DFT results

amorphous organosilica (SiCOH) with a quarter of its siloxane linkages replaced by Si-CH₂-Si (represented by Si₃₂C₁₆O₄₈H₃₂), reaction Si-O + H2O → Si-OH + H-O of one molecule with one Si-O bond, attack on Si bonded to 3 O and 1 C, cleaving one 1.63 Å bond to O that bridges 2 Si at 138°, site chosen for low TS energy | r2SCAN+rVV10 (remark: the glass is a bond-switching model) | calculated Γ-point band gap of the cell before the molecule is introduced 5.43 eV | calculated zone-centre energy gap of the cell before the neighbouring molecule reacts 5.40 eV | calculated Γ-point electronic gap of the cell in the reaction's final state 5.39 eV
gas-phase dissociative electron attachment e⁻ + ZnMe2(NH3) → ZnMe(NH3)⁻ (as loosely held pieces) + CH3 | r2SCAN-D4//ωB97X-D3(BJ) (remark: not checked against measurements) | thermodynamic threshold energy at 0 K 2.28 eV
β-Si3N4(0001) with 6.0 OH and 6.0 NH per nm², reaction O-H* + Ru(EtCp)2 → O-Ru(EtCp)* + EtCpH (Ru(EtCp)2 = bis(ethylcyclopentadienyl)ruthenium) at a full inhibitor layer of bis(dimethylamino)dimethylsilane (bound by SiMe2(NMe2)2 + H* → SiC4H12N* + C2H7N; 2.0 per nm²), less one molecule per cell,, 1.50 nm² cell, gas at 10 Pa | transition-state theory on r2SCAN+rVV10 (remark: not checked against measurements; from a constrained structure, not a true saddle; the slab has a lower form; with estimated vibrations) | lg(r_net / s⁻¹) per site, competing pathways excluded, T = 150 °C -17.2 | lg(r_net / s⁻¹) per site, competing pathways excluded, T = 250 °C -12.9 | lg(r_net / s⁻¹) per site, competing pathways excluded, T = 350 °C -10.0
reactant complex of the gas-phase protolysis Ir(MeCp)(chd) + HCOOH → Ir(HCOO)(chd) + MeCpH, singlet; MeCpH: 1-methylcyclopentadiene, chd: 1,3-cyclohexadiene | PBE0-D3(BJ)//ωB97X-D3(BJ) (remark: not checked against measurements) | enthalpy relative to the separated reactants at 298 K -30.9 kJ mol⁻¹
N(CH₃)₃* dissociation to CH₃N(CH₂)CH₃* + H* at the (0001) surface of ruthenium | rev-vdW-DF2 (remark: not checked against measurements) | reaction energy at infinite separation of the adsorbed species -0.40 eV
Nb₄O₅ (space group P4₂/nmc, #137) | r2SCAN+rVV10//rev-vdW-DF2 (remark: not checked against measurements; open d shells are described poorly without a U) | Gf at 200 °C vs. solid Nb and O₂ gas at 1 bar (harmonic) -2.184 eV/atom | Gf at 300 °C vs. solid Nb and O₂ gas at 1 bar (harmonic) -2.128 eV/atom | Gf at 400 °C vs. solid Nb and O₂ gas at 1 bar (harmonic) -2.073 eV/atom
hydrogen transfer from CHNH₂* to the Sc/Si-terminated ScSi(010) surface (c < a < b axis convention) to give CNH₂* and H* | rev-vdW-DF2 (remark: not checked against measurements; the program warned about an electronic state) | reaction energy at infinite separation of the adsorbed species -0.07 eV
H at the coincidence-site interface formed by joining Rh(111) to Ti(0001), A = 1.00 nm² per solute, coincidence lattice of 16:13 surface meshes, azimuthal rotation 13.9°, Ti strained by 1.6% and 1.6% | r²SCAN (remark: not checked against measurements; an idealized interface, with no sites tried inside the Ti; the conductor would break within itself first) | free-surface segregation energy from an interstitial site in bulk Rh (negative if bound) (solute on the Ti fracture surface) -1.45 eV
attack by OH⁻(aq) on the SiON model cluster Si(NHSiH₃)(OSiH₃)(OH)-NHSiH₃ with rupture of the Si–N bond, 3 additional explicit H₂O, etchant at 1 mol L⁻¹, associative reaction path | LC-ωPBE-D3(BJ)/SMD//B3LYP-D4 (remark: this method missed its lab check; ωB97M-V's Si-N barriers are far below those from measured etch rates) | maximum Gibbs energy rise from the reactants or any minimum to a later transition state at 25 °C 47.0 kJ mol⁻¹ | base-10 logarithm of the per-bond Eyring rate in s⁻¹ at 25 °C and an etchant concentration of 1 mol L⁻¹ 4.6
ScF3(100) at its fivefold site, ligand transfer F* + SiCl2(CH3)2 → Cl* + SiFCl(CH3)2, which hands Cl to a top Sc atom (originally bonded to 5 F), 1.62 nm² cell | r2SCAN+rVV10 | chlorine-scandium distance in the transition-state geometry, for the bond that forms 2.53 Å | silicon-fluorine distance in the transition-state geometry, for the bond that forms 2.04 Å | Si-Cl separation at the saddle point (bond broken in the reaction) 2.42 Å | minimum possible magnitude of the TS imaginary frequency 117 cm^-1
hexagonal La2O3 (space group P-3m1), C migration by the vacancy mechanism, path: the lowest for long-range travel within one plane, on O's site, paired with a vacancy of O, charge 0 | r²SCAN (remark: a rival form or path lies close; not checked against measurements) | lowest eigenvalue of the saddle-point elastic dipole tensor relative to the orientation-averaged ground state (positive for lattice expansion) -9.4 eV | intermediate principal component of the activation elastic dipole, saddle point minus orientation-averaged ground state (positive if it expands the crystal) -1.1 eV | ΔP_max, largest principal elastic dipole of the transition state after subtracting the orientation-averaged ground-state dipole (positive for dilatation of the crystal) 2.2 eV
3C-CSi (space group F-43m, #216), Pb dopant on a C site (Pb_C), charge-neutral | r2SCAN + T-matrix and Boltzmann transport (remark: this method missed its lab check) | 300 K lattice thermal conductivity at a defect density of 1E17 cm-3 500 W/(m K) | κ_lat(300 K) at a defect concentration of 1×10¹⁸ cm⁻³ 474 W/(m K) | lattice heat conductivity for 1 × 10¹⁹ defects per cubic centimeter at 300 K 360 W/(m K) | lattice heat conductivity for 1 × 10²⁰ defects per cubic centimetre at 300 K 151 W/(m K)